Simulation summary

A (101)-oriented surface of tetragonal Fe4Si7Ta4 (I4/mmm, no. 139) (terminated by Ta2Si2 over 2 Fe and, on the other side, terminated by 2 Fe over TaSi3) was studied in DFT-r2SCAN, where its average surface energy equals 2.40 J/m² and its mean tensile surface stress τ (in-plane average) equals 1.9 N/m.

The (111) surface of Ti3TaN (Pm-3m) (ending in Ti3Ta over N and, on the other side, ending in N over Ti3Ta) was studied in DFT-r2SCAN, where its average surface energy equals 2.80 J/m² and its mean tensile surface stress τ (in-plane average) equals 0.2 N/m.

Within DFT-r2SCAN, a (101)-oriented surface of orthorhombic Ru2Sn2Zn3 (Pnma, no. 62) (terminated by Sn over Ru and 2 Zn and, on the other side, terminated by Zn over Zn and Zn) is found to have an average surface energy of 1.50 J/m² and a mean tensile surface stress τ (in-plane average) of 1.0 N/m.

Within DFT-r2SCAN, a (101)-oriented surface of orthorhombic Ge5Y3 (terminated by Ge over Ge and Ge and, on the other side, terminated by 2 Ge over Y) is found to have an average surface energy of 0.91 J/m² and a mean tensile surface stress τ (in-plane average) of 1.5 N/m.

A (10-11)-oriented surface of trigonal AlGeP (P3m1, no. 156) (terminated by Ge over Al and, on the other side, terminated by Al over P) was studied in DFT-r2SCAN, where its average surface energy equals 1.35 J/m² and its mean tensile surface stress τ (in-plane average) equals 0.5 N/m.

The (100) surface of InTe5 (Cm) (ending in Te over In and, on the other side, ending in Te over Te) was studied in r²SCAN+rVV10, where its average surface energy equals 0.35 J/m² and its mean tensile surface stress τ (in-plane average) equals 0.6 N/m.

A (10-11)-oriented surface of trigonal MoNiP8 (P-31c, no. 163) (terminated by a half-occupied layer of P over P and, on the other side, terminated by a half-occupied layer of P over 3 P) was studied in DFT-r2SCAN, where its average surface energy equals 1.27 J/m² and its mean tensile surface stress τ (in-plane average) equals 1.5 N/m.

A (101)-oriented surface of orthorhombic SiTh (Pnma, no. 62) (terminated by a half-occupied layer of Th over Th and, on the other side, terminated by a half-occupied layer of Th over Th and Si) was studied in DFT-r2SCAN, where its average surface energy equals 1.47 J/m² and its mean tensile surface stress τ (in-plane average) equals 1.9 N/m.

A (011)-oriented surface of orthorhombic AsBePSi (I2_12_12_1, no. 24) (terminated by As over Be and, on the other side, terminated by Be over P) was studied in DFT-r2SCAN, where its average surface energy equals 1.42 J/m² and its mean tensile surface stress τ (in-plane average) equals 2.5 N/m.

Within DFT-r2SCAN, a (010)-oriented surface of orthorhombic Au6ScY (Pmm2, no. 25) (terminated by YAu over 2 Au and, on the other side, terminated by 2 Au over ScAu) is found to have an average surface energy of 1.20 J/m² and a mean tensile surface stress τ (in-plane average) of 1.1 N/m.

Within DFT-r2SCAN, the (010) surface of Ho3CrB7 (Cmcm) (ending in 2 B over Ho and, on the other side, ending in 2 B over 2 Ho) is found to have an average surface energy of 2.04 J/m² and a mean tensile surface stress τ (in-plane average) of 3.2 N/m.

Within DFT-r2SCAN, a (100)-oriented surface of monoclinic Co2La3Zn2 (C2/m, no. 12) (terminated by Zn over La and, on the other side, terminated by La over Co) is found to have an average surface energy of 1.04 J/m² and a mean tensile surface stress τ (in-plane average) of 0.4 N/m.

Within DFT-r2SCAN, a (110)-oriented surface of cubic SnTi3 (Pm-3m, no. 221) (terminated by TiSn over 2 Ti and, on the other side, terminated by 2 Ti over TiSn) is found to have an average surface energy of 1.78 J/m² and a mean tensile surface stress τ (in-plane average) of 1.2 N/m.

The (10-12) surface of TlMo6O17 (P-3m1) (ending in O over O, Tl (out of TlO) and MoO and, on the other side, ending in O over O, O (out of TlO) and MoO) was studied in DFT-r2SCAN, where its average surface energy equals 0.66 J/m² and its mean tensile surface stress τ (in-plane average) equals 0.8 N/m.

Within DFT-r2SCAN, the (10-11) surface of CaMg2Ag2Sn2 (R-3m) (ending in half a plane of Sn over Mg and, on the other side, ending in half a plane of Sn over Ag) is found to have an average surface energy of 0.83 J/m² and a mean tensile surface stress τ (in-plane average) of 0.6 N/m.

Within DFT-r2SCAN, a (111)-oriented surface of cubic AgMg2Sc (F-43m, no. 216) (terminated by a half-occupied layer of Mg over Sc and, on the other side, terminated by a half-occupied layer of Mg over Mg and Ag) is found to have an average surface energy of 1.21 J/m² and a mean tensile surface stress τ (in-plane average) of 1.2 N/m.

Within DFT-r2SCAN, a (100)-oriented surface of tetragonal AgTiZr2 (P4/mmm, no. 123) (terminated by 2 Zr over TiAg and, on the other side, terminated by TiAg over 2 Zr) is found to have an average surface energy of 1.80 J/m² and a mean tensile surface stress τ (in-plane average) of 2.1 N/m.

Within DFT-r2SCAN, a (0001)-oriented surface of hexagonal AgSn3Zr5 (P6_3/mcm, no. 193) (terminated by ZrAg (out of Zr2Ag) over Zr3Sn3 and, on the other side, terminated by Zr (out of Zr2Ag) over Zr3Sn3) is found to have an average surface energy of 1.55 J/m² and a mean tensile surface stress τ (in-plane average) of 1.4 N/m.

A (100)-oriented surface of Th3P4-type La3Te4 (terminated by a half-occupied layer of Te over La and, on the other side, terminated by a half-occupied layer of Te over 2 La) was studied in r²SCAN+rVV10, where its average surface energy equals 0.68 J/m² and its mean tensile surface stress τ (in-plane average) equals 0.5 N/m.

A (100)-oriented surface of orthorhombic La2PdPtZn4 (Amm2, no. 38) (terminated by Zn over LaPd and, on the other side, terminated by Zn over LaPt) was studied in DFT-r2SCAN, where its average surface energy equals 1.12 J/m² and its mean tensile surface stress τ (in-plane average) equals 0.9 N/m.

A (001)-oriented surface of triclinic Mo6S4Se4Sr (P1, no. 1) (terminated by a half-occupied layer of Sr over Se and MoSeS and, on the other side, terminated by a half-occupied layer of Sr over Se and MoS) was studied in DFT-r2SCAN, where its average surface energy equals 0.54 J/m² and its mean tensile surface stress τ (in-plane average) equals 0.2 N/m.

Within DFT-r2SCAN, a (100)-oriented surface of tetragonal AgCu3Sc4 (P4/mmm, no. 123) (terminated by 4 Sc over Cu3Ag and, on the other side, terminated by Cu3Ag over 4 Sc) is found to have an average surface energy of 1.64 J/m² and a mean tensile surface stress τ (in-plane average) of 1.1 N/m.

Within DFT-r2SCAN, a (101)-oriented surface of tetragonal CuTi2 (I4/mmm, no. 139) (terminated by Ti over Ti and, on the other side, terminated by Cu over Ti) is found to have an average surface energy of 2.37 J/m² and a mean tensile surface stress τ (in-plane average) of 2.3 N/m.

Within DFT-r2SCAN, a (111)-oriented surface of cubic CsF6Ni2 (Fd-3m, no. 227) (terminated by 3 F over 3 Ni and, on the other side, terminated by 3 F over Cs) is found to have an average surface energy of 0.54 J/m² and a mean tensile surface stress τ (in-plane average) of 0.5 N/m.

The (101) surface of ScAg2 (I4/mmm) (ending in Ag over Ag and, on the other side, ending in Sc over Ag) was studied in DFT-r2SCAN, where its average surface energy equals 1.55 J/m² and its mean tensile surface stress τ (in-plane average) equals 1.4 N/m.

Within DFT-r2SCAN, a (110)-oriented surface of monoclinic AsP3Sn2Zn2 (C2, no. 5) (terminated by a half-occupied layer of Zn over As and, on the other side, terminated by a half-occupied layer of Zn over P) is found to have an average surface energy of 0.89 J/m² and a mean tensile surface stress τ (in-plane average) of 0.7 N/m.

Within DFT-r2SCAN, a (111)-oriented surface of cubic Rh2Y (Fd-3m, no. 227) (terminated by a half-occupied layer of Y over Rh and, on the other side, terminated by a half-occupied layer of Y over 3 Rh) is found to have an average surface energy of 1.95 J/m² and a mean tensile surface stress τ (in-plane average) of 1.9 N/m.

A (10-11)-oriented surface of hexagonal CNb (P6_3/mmc, no. 194) (terminated by a half-occupied layer of Nb over C (out of 3 C), C, a half-occupied layer of Nb, C, Nb, 2 Nb and 3 C and, on the other side, terminated by C over Nb, a half-occupied layer of Nb, 2 C (out of 3 C), C, a half-occupied layer of Nb and Nb) was studied in DFT-r2SCAN, where its average surface energy equals 2.34 J/m² and its mean tensile surface stress τ (in-plane average) equals 2.9 N/m. Experiment gives CNb (Fm-3m) a mean surface energy of 2.35 J/m².

Within DFT-r2SCAN, a (10-1)-oriented surface of monoclinic CuPt2S4 (P2/m, no. 10) (terminated by Cu over 2 S and, on the other side, terminated by S over Pt2S2) is found to have an average surface energy of 0.78 J/m² and a mean tensile surface stress τ (in-plane average) of -0.6 N/m.

Within DFT-r2SCAN, a (110)-oriented surface of cubic Co4CuGaS8 (F-43m, no. 216) (terminated by a half-occupied layer of S over 2 Co and, on the other side, terminated by a half-occupied layer of S over CuCo2GaS4) is found to have an average surface energy of 1.26 J/m² and a mean tensile surface stress τ (in-plane average) of -0.5 N/m.

Within DFT-r2SCAN, a (100)-oriented surface of α-Al2S4Zn (terminated by a half-occupied layer of Zn over 2 S) is found to have an average surface energy of 0.64 J/m², an ESS − EV (filled surface states) of 0.84 eV, an energy separation of unfilled surface states below the conduction-band bottom of 0.22 eV and a mean tensile surface stress τ (in-plane average) of 0.5 N/m.

Within DFT-r2SCAN, a (011)-oriented surface of double perovskite IrLa2LiO6 (terminated by a half-occupied layer of Li over O) is found to have an average surface energy of 0.97 J/m², an ESS − EV (filled surface states) of 0.19 eV and a mean tensile surface stress τ (in-plane average) of -0.3 N/m.